barium strontium calcium fluoride (Ba3Sr2CaF6) (C2/m) by AM05 (remark: doubtful: it includes the strain energy of another functional's geometry) → ΔE_mix vs. R-3m BaCaF2 and R-3m BaSrF2 2.151 meV per atom